First-principles data

Q: What does SCAN+rVV10 give for Zr5Te2S2 (C2/m, monoclinic) (remark: doubtful: it includes the strain energy of another functional's geometry)?
A: The energy of mixing from Zr5Te4 and Zr5S4 in the I4/m structure is -12.90 meV/atom.